Computed values

Ti4Ga5 in I4/mmm, (101) surface
functional: r²SCAN
vacuum work function: 4.2 eV